Relaxed structures from a DFT study of Mo on Al's site in InAl7N8 (Cm)

They can include metastable forms and reference structures, such as a clean host or a free molecule. Learned potentials proposed many of the starting structures, and made any amorphous part.

A periodic cell (Al27In4MoN32, charge -3, net moment 4 μB), relaxed in DD-RSH-CAM with forces of up to 0.18 eV/Å left:
64
Lattice="-5.0701 6.3149 5.4776 5.0701 6.3149 -5.4776 -5.1002 6.3149 -5.4806" pbc="T T T"
Al -0.023 11.071 -8.241
N -0.719 9.498 -7.487
Al -2.617 9.474 -7.303
Al -2.513 12.635 -7.27
N -0.607 12.624 -7.267
Al -2.623 15.817 -7.274
N -3.273 9.778 -5.569
In -0.089 9.447 -5.498
N 2.026 9.486 -5.491
In -5.073 12.616 -5.456
In -4.988 6.505 -5.447
Al -5.141 9.421 -5.407
Al -0.012 12.619 -5.431
N -2.971 12.677 -5.439
Al -5.108 15.842 -5.447
N -3.163 15.75 -5.417
Mo -2.697 7.802 -4.764
Al 2.372 7.884 -4.497
N -5.786 10.942 -4.475
Al -2.544 11.092 -4.519
N -0.666 11.162 -4.466
Al -2.518 14.211 -4.508
N -5.729 14.35 -4.508
N -5.717 17.341 -4.512
N -0.458 7.744 -4.436
N -5.989 8.095 -4.347
Al -5.089 11.029 -2.758
Al -5.069 14.259 -2.771
N -3.178 4.708 -2.699
N 1.947 4.779 -2.715
Al -5.144 7.936 -2.707
Al -0.016 7.858 -2.689
N -3.182 11.033 -2.717
Al -0.035 11.082 -2.711
N -3.162 14.247 -2.716
Al 0.042 4.718 -2.646
N 1.879 7.88 -2.618
N -3.286 7.936 -2.467
N -5.58 12.657 -1.99
N -0.712 6.29 -1.922
N -5.813 9.523 -1.908
Al -7.512 12.629 -1.918
N -0.756 12.613 -1.939
N -0.602 3.126 -1.782
Al -2.507 3.157 -1.797
Al -2.614 6.332 -1.833
Al -2.496 9.472 -1.827
N -0.574 9.479 -1.812
Al -2.638 12.627 -1.79
N -7.391 12.262 -0.178
N -3.134 6.299 0.046
In -4.989 9.425 -0.005
N -2.899 9.511 0.023
Al -5.408 12.527 0.013
N -3.198 12.606 0.012
Al -2.552 4.7 0.944
Al -2.501 7.914 0.923
Al -2.514 11.112 0.94
N -5.71 7.765 1.024
Al -7.507 10.948 1.002
N -5.623 10.997 1.138
N -3.196 4.741 2.728
N -3.164 7.889 2.693
Al -5.08 7.847 2.797

A periodic cell (Al27In4MoN32, charge -1), relaxed in DD-RSH-CAM with forces of up to 0.15 eV/Å left:
64
Lattice="-5.0701 6.3149 5.4776 5.0701 6.3149 -5.4776 -5.1002 6.3149 -5.4806" pbc="T T T"
Al -0.016 11.044 -8.198
N -0.712 9.476 -7.441
Al -2.603 9.517 -7.336
Al -2.517 12.633 -7.296
N -0.609 12.615 -7.279
Al -2.626 15.782 -7.304
N -3.244 9.703 -5.567
N 1.941 6.316 -5.46
In -0.049 9.417 -5.455
N 2.096 9.469 -5.481
In -5.071 12.628 -5.474
N -2.968 12.669 -5.463
Al -0.072 6.3 -5.444
Al -0.017 12.621 -5.435
Al -5.1 15.791 -5.429
N -3.154 15.753 -5.443
N -0.685 7.727 -4.47
Mo -2.93 7.944 -4.501
Al 2.563 7.897 -4.532
N -5.699 8.022 -4.464
N -5.768 10.95 -4.468
Al -2.515 11.096 -4.532
N -0.644 11.156 -4.468
Al -2.518 14.211 -4.518
N -5.736 14.318 -4.467
N -5.727 17.271 -4.464
Al -0.034 7.863 -2.754
N -3.169 4.729 -2.713
Al -0.004 4.753 -2.728
N 1.91 4.782 -2.736
Al -5.102 7.903 -2.683
N 1.907 7.872 -2.718
Al -5.087 11.016 -2.739
N -3.164 11.029 -2.715
Al -0.006 11.068 -2.723
Al -5.087 14.226 -2.725
N -3.172 14.227 -2.717
N -3.244 7.933 -2.443
N -5.814 9.48 -1.952
N -0.698 12.631 -1.951
N -0.702 6.305 -1.944
Al -7.547 12.591 -1.876
N -5.63 12.619 -1.854
Al -2.507 3.158 -1.826
N -0.597 3.156 -1.836
Al -2.587 6.311 -1.775
Al -2.456 9.487 -1.779
N -0.546 9.473 -1.803
Al -2.591 12.632 -1.821
N -7.98 12.441 -0.11
Al -0.029 3.196 0.003
In -5.031 9.455 -0.022
N -2.93 9.496 0.049
In -10.071 12.627 -0.011
N -3.14 6.303 0.064
Al -7.573 11.003 0.946
Al -2.537 4.715 0.953
N -5.708 7.781 1.013
Al -2.51 7.901 0.964
N -5.702 11.117 1.014
Al -2.506 11.078 0.955
N -3.17 4.728 2.738
Al -5.072 7.875 2.763
N -3.151 7.883 2.773

A periodic cell (Al27In4MoN32, charge -2, net moment 3 μB), relaxed in DD-RSH-CAM with forces of up to 0.13 eV/Å left:
64
Lattice="-5.0701 6.3149 5.4776 5.0701 6.3149 -5.4776 -5.1002 6.3149 -5.4806" pbc="T T T"
Al -0.03 11.064 -8.23
N -0.73 9.487 -7.464
Al -2.624 9.494 -7.309
Al -2.513 12.642 -7.275
N -0.603 12.63 -7.267
Al -2.619 15.805 -7.291
In -0.069 9.459 -5.486
N 2.036 9.496 -5.497
N -3.236 9.637 -5.503
In -5.084 12.631 -5.465
In -5.021 6.462 -5.414
Al -5.159 9.436 -5.413
Al -0.025 12.622 -5.425
N -2.979 12.657 -5.447
Al -5.12 15.841 -5.444
N -3.163 15.771 -5.434
Mo -2.731 7.689 -4.676
Al 2.381 7.895 -4.508
N -5.775 10.946 -4.483
Al -2.545 11.074 -4.516
N -0.67 11.164 -4.458
Al -2.523 14.209 -4.512
N -5.732 14.353 -4.499
N -5.758 17.312 -4.488
N -0.507 7.762 -4.432
N -5.975 8.096 -4.379
Al -5.075 11.024 -2.764
Al -5.063 14.259 -2.767
N -3.176 4.724 -2.716
Al 0.021 4.732 -2.663
N 1.926 4.78 -2.697
Al -5.156 7.93 -2.726
Al -0.016 7.871 -2.695
N -3.17 11.03 -2.717
Al -0.033 11.086 -2.704
N -3.158 14.252 -2.719
N 1.878 7.878 -2.635
N -3.261 7.953 -2.56
Al -7.484 12.6 -1.951
N -5.561 12.648 -1.999
N -0.725 6.305 -1.932
N -5.808 9.515 -1.925
N -0.741 12.622 -1.918
N -0.589 3.137 -1.785
Al -2.502 3.165 -1.81
Al -2.62 6.334 -1.817
Al -2.492 9.483 -1.818
N -0.576 9.483 -1.808
Al -2.633 12.633 -1.796
N -7.315 12.374 -0.169
N -3.144 6.32 0.045
In -5.01 9.422 -0.01
N -2.922 9.494 0.023
Al -5.326 12.554 0.01
N -3.211 12.61 0.013
Al -2.547 4.712 0.936
Al -2.504 7.918 0.944
Al -2.542 11.096 0.947
N -5.717 7.765 1.032
Al -7.506 10.963 0.976
N -5.631 11.014 1.111
N -3.188 4.741 2.73
N -3.152 7.882 2.743
Al -5.083 7.852 2.798

A periodic cell (Al27In4MoN32, net moment 1 μB), relaxed in DD-RSH-CAM:
64
Lattice="-5.0701 6.3149 5.4776 5.0701 6.3149 -5.4776 -5.1002 6.3149 -5.4806" pbc="T T T"
Al -0.029 11.035 -8.198
Al -2.616 9.501 -7.352
N -0.725 9.473 -7.431
Al -2.524 12.629 -7.294
N -0.611 12.616 -7.28
Al -2.632 15.79 -7.299
Al -0.039 6.287 -5.454
N 1.937 6.314 -5.459
In -0.012 9.446 -5.467
N 2.115 9.465 -5.477
N -3.247 9.624 -5.542
In -5.082 12.634 -5.477
N -2.979 12.652 -5.466
Al -0.031 12.624 -5.432
Al -5.11 15.787 -5.426
N -3.163 15.77 -5.444
N -0.637 7.736 -4.474
Al 2.556 7.89 -4.527
N -5.688 8.004 -4.47
Mo -2.735 7.998 -4.462
N -5.771 10.954 -4.468
Al -2.529 11.087 -4.522
N -0.657 11.153 -4.471
Al -2.535 14.21 -4.522
N -5.75 14.318 -4.465
N -5.743 17.264 -4.462
N -3.182 4.726 -2.714
Al -0.018 4.76 -2.732
N 1.898 4.775 -2.729
Al -5.152 7.905 -2.677
Al -0.013 7.873 -2.73
N 1.914 7.874 -2.714
Al -5.1 11.022 -2.734
N -3.18 11.03 -2.715
Al -0.015 11.067 -2.727
Al -5.097 14.227 -2.726
N -3.183 14.227 -2.718
N -3.246 7.919 -2.524
N -0.713 12.629 -1.961
N -0.715 6.315 -1.949
N -5.818 9.481 -1.95
Al -7.559 12.605 -1.864
Al -2.511 3.156 -1.835
N -0.6 3.16 -1.839
Al -2.599 6.29 -1.775
Al -2.471 9.499 -1.784
N -0.56 9.473 -1.802
N -5.643 12.622 -1.841
Al -2.602 12.635 -1.828
N -8.007 12.523 -0.071
Al -0.08 3.196 0.003
In -5.052 9.46 -0.011
N -2.949 9.488 0.035
In -10.116 12.606 -0.025
N -3.15 6.305 0.055
Al -7.591 11.023 0.946
Al -2.541 4.724 0.96
N -5.727 7.781 1.01
Al -2.524 7.9 0.961
N -5.719 11.134 1.008
Al -2.52 11.066 0.956
N -3.177 4.739 2.75
Al -5.085 7.873 2.753
N -3.165 7.878 2.769

A periodic cell (Al27In4MoN32, net moment 3 μB), relaxed in DD-RSH-CAM with forces of up to 0.21 eV/Å left:
64
Lattice="-5.0701 6.3149 5.4776 5.0701 6.3149 -5.4776 -5.1002 6.3149 -5.4806" pbc="T T T"
Al -0.032 11.036 -8.199
N -0.734 9.473 -7.433
Al -2.63 9.495 -7.33
Al -2.522 12.63 -7.293
N -0.609 12.62 -7.283
Al -2.634 15.793 -7.3
N 1.946 6.311 -5.456
In 0 9.465 -5.484
N 2.117 9.465 -5.474
N -3.241 9.619 -5.524
In -5.083 12.633 -5.478
N -2.98 12.651 -5.466
Al -0.038 12.625 -5.432
Al -5.116 15.782 -5.431
N -3.168 15.766 -5.445
N -0.588 7.737 -4.475
Mo -2.62 7.935 -4.489
Al 2.561 7.888 -4.528
N -5.688 8.006 -4.466
N -5.772 10.958 -4.465
Al -2.549 11.075 -4.517
N -0.67 11.151 -4.471
Al -2.541 14.208 -4.523
N -5.754 14.316 -4.466
N -5.738 17.26 -4.462
N -3.184 4.73 -2.715
Al -0.02 4.761 -2.729
N 1.896 4.777 -2.726
Al -5.142 7.919 -2.673
Al 0.002 7.872 -2.708
N 1.917 7.876 -2.716
Al -5.103 11.03 -2.732
N -3.19 11.041 -2.707
Al -0.02 11.067 -2.73
Al -5.103 14.229 -2.726
N -3.187 14.231 -2.717
N -3.252 7.944 -2.509
N -0.722 6.319 -1.95
N -0.716 12.632 -1.968
N -5.824 9.491 -1.947
Al -7.571 12.604 -1.874
Al -2.507 3.157 -1.833
N -0.597 3.161 -1.833
Al -2.613 6.307 -1.776
Al -2.489 9.499 -1.789
N -0.567 9.473 -1.807
N -5.651 12.627 -1.834
Al -2.603 12.637 -1.832
N -8.029 12.494 -0.095
Al -0.061 3.2 0.015
In -5.049 9.46 -0.013
N -2.948 9.492 0.043
In -10.142 12.609 -0.029
Al -5.079 12.59 0.012
N -3.156 6.307 0.055
Al -7.596 11.01 0.943
Al -2.54 4.727 0.958
N -5.733 7.785 1.006
Al -2.53 7.901 0.966
N -5.721 11.14 1.004
Al -2.515 11.06 0.964
N -3.183 4.734 2.739
Al -5.089 7.877 2.748
N -3.173 7.878 2.771

A periodic cell (Al27In4MoN32, charge -1, net moment 4 μB), relaxed in HSE06 with forces of up to 0.15 eV/Å left:
64
Lattice="-5.0701 6.3149 5.4776 5.0701 6.3149 -5.4776 -5.1002 6.3149 -5.4806" pbc="T T T"
Al -0.032 11.038 -8.207
N -0.735 9.474 -7.449
Al -2.638 9.495 -7.333
Al -2.524 12.624 -7.297
N -0.616 12.615 -7.292
Al -2.64 15.803 -7.299
N -3.283 9.692 -5.599
In -0.026 9.446 -5.491
N 2.105 9.458 -5.492
In -5.07 12.619 -5.477
Al -0.028 12.619 -5.45
N -2.972 12.661 -5.466
Al -5.107 15.788 -5.439
N -3.166 15.769 -5.443
N -0.52 7.721 -4.465
Mo -2.619 7.868 -4.455
Al 2.549 7.892 -4.529
N -5.697 8.007 -4.472
N -5.784 10.953 -4.471
Al -2.558 11.052 -4.545
N -0.671 11.147 -4.488
Al -2.537 14.216 -4.534
N -5.752 14.313 -4.483
N -5.734 17.269 -4.476
N 1.9 4.783 -2.754
N -3.192 4.716 -2.718
Al -0.013 4.759 -2.739
Al -5.137 7.922 -2.674
Al 0.008 7.863 -2.712
N 1.929 7.878 -2.706
Al -5.105 11.029 -2.742
N -3.193 11.048 -2.721
Al -0.021 11.064 -2.745
Al -5.106 14.229 -2.739
N -3.19 14.23 -2.731
N -3.281 7.951 -2.426
N -5.833 9.499 -1.951
N -0.718 12.633 -1.984
N -0.609 3.154 -1.855
N -0.705 6.308 -1.941
Al -7.576 12.613 -1.904
Al -2.603 12.637 -1.851
Al -2.515 3.157 -1.845
Al -2.604 6.323 -1.827
Al -2.488 9.5 -1.806
N -0.559 9.475 -1.811
N -5.649 12.628 -1.848
N -8.056 12.447 -0.161
Al -0.043 3.202 -0.004
N -3.152 6.294 0.037
In -5.04 9.464 -0.027
N -2.942 9.507 0.034
Al -5.071 12.592 0.007
N -3.111 12.627 -0.001
Al -2.55 4.721 0.934
Al -2.531 7.897 0.931
Al -7.6 11.048 0.942
N -5.725 7.786 0.987
N -5.718 11.137 0.994
Al -2.509 11.071 0.951
N -3.187 4.73 2.713
Al -5.087 7.88 2.733
N -3.175 7.883 2.733
In -5.036 6.308 5.44

A periodic cell (Al27In4MoN32, charge -1, net moment 2 μB), relaxed in DD-RSH-CAM:
64
Lattice="-5.0701 6.3149 5.4776 5.0701 6.3149 -5.4776 -5.1002 6.3149 -5.4806" pbc="T T T"
Al -0.033 11.035 -8.211
Al -2.633 9.494 -7.367
N -0.734 9.47 -7.443
Al -2.528 12.614 -7.296
N -0.621 12.609 -7.288
Al -2.638 15.794 -7.303
N -3.292 9.641 -5.604
In -4.981 6.337 -5.486
N 1.93 6.316 -5.473
In -0.042 9.446 -5.464
N 2.094 9.465 -5.497
In -5.069 12.626 -5.484
N -2.97 12.627 -5.465
Al -0.035 12.622 -5.444
N -3.164 15.75 -5.449
Al -5.108 15.797 -5.44
N -0.578 7.711 -4.479
Al 2.532 7.888 -4.538
N -5.737 8.02 -4.472
N -5.784 10.955 -4.48
Al -2.534 11.008 -4.508
N -0.651 11.167 -4.472
Al -2.534 14.193 -4.534
N -5.745 14.32 -4.481
N -5.728 17.284 -4.479
Mo -2.667 8.083 -4.395
N 1.898 4.773 -2.757
N -3.185 4.726 -2.732
Al -0.017 4.758 -2.748
Al -5.167 7.905 -2.688
Al -0.006 7.877 -2.732
N 1.919 7.87 -2.71
Al -5.105 11.032 -2.747
N -3.202 11.069 -2.703
Al -0.009 11.076 -2.728
Al -5.097 14.227 -2.74
N -3.182 14.232 -2.73
N -3.291 7.905 -2.469
N -0.72 6.313 -1.956
N -5.826 9.49 -1.958
Al -2.522 3.158 -1.85
N -0.615 3.16 -1.857
Al -2.464 9.495 -1.864
Al -7.563 12.6 -1.887
N -5.649 12.629 -1.865
N -0.703 12.639 -1.95
Al -2.612 6.289 -1.784
N -0.537 9.481 -1.806
Al -2.597 12.643 -1.831
N -7.971 12.471 -0.126
Al -0.086 3.195 -0.011
N -3.153 6.302 0.046
In -5.024 9.453 -0.036
N -2.925 9.498 0.005
Al -5.117 12.586 0
Al -2.552 4.718 0.94
Al -2.519 7.906 0.931
Al -7.584 11.015 0.917
Al -2.506 11.076 0.929
N -5.724 7.784 0.992
N -5.711 11.116 0.993
N -3.177 4.73 2.72
Al -5.088 7.874 2.737
N -3.169 7.877 2.735

A periodic cell (Al27In4MoN32, charge -1, net moment 4 μB), relaxed in DD-RSH-CAM with forces of up to 0.13 eV/Å left:
64
Lattice="-5.0701 6.3149 5.4776 5.0701 6.3149 -5.4776 -5.1002 6.3149 -5.4806" pbc="T T T"
Al -0.031 11.037 -8.208
N -0.734 9.475 -7.45
Al -2.637 9.502 -7.339
Al -2.522 12.626 -7.297
N -0.616 12.614 -7.292
Al -2.635 15.803 -7.301
N -3.285 9.714 -5.61
In -0.019 9.448 -5.49
N 2.112 9.459 -5.494
In -5.076 12.62 -5.476
N -2.976 12.666 -5.469
Al -0.03 12.619 -5.447
Al -5.11 15.787 -5.435
N -3.168 15.762 -5.446
N -0.51 7.726 -4.461
Mo -2.606 7.876 -4.467
Al 2.552 7.894 -4.53
N -5.693 8.007 -4.473
N -5.782 10.95 -4.469
Al -2.559 11.063 -4.548
N -0.673 11.148 -4.487
Al -2.537 14.214 -4.533
N -5.755 14.314 -4.479
N -5.739 17.265 -4.473
N 1.899 4.789 -2.757
N -3.19 4.719 -2.719
Al -0.015 4.763 -2.743
Al -5.132 7.921 -2.674
Al 0.013 7.863 -2.713
N 1.933 7.879 -2.707
Al -5.106 11.028 -2.741
N -3.192 11.045 -2.722
Al -0.021 11.061 -2.748
Al -5.106 14.23 -2.738
N -3.19 14.229 -2.73
N -3.28 7.944 -2.417
N -5.829 9.496 -1.953
N -0.718 12.631 -1.989
N -0.608 3.157 -1.857
N -0.706 6.311 -1.944
Al -7.579 12.608 -1.898
Al -2.602 12.635 -1.853
Al -2.512 3.157 -1.846
Al -2.604 6.32 -1.816
Al -2.493 9.494 -1.8
N -0.563 9.473 -1.81
N -5.651 12.628 -1.847
N -8.066 12.433 -0.163
Al -0.043 3.203 -0.005
N -3.153 6.292 0.046
In -5.045 9.463 -0.024
N -2.945 9.506 0.037
Al -5.072 12.598 0.012
N -3.11 12.627 -0.003
Al -2.546 4.717 0.937
Al -2.532 7.9 0.935
Al -7.602 11.042 0.938
Al -2.511 11.069 0.95
N -5.727 7.783 0.991
N -5.722 11.141 0.993
N -3.188 4.728 2.712
Al -5.086 7.878 2.733
N -3.174 7.883 2.737
In -5.044 6.301 5.437
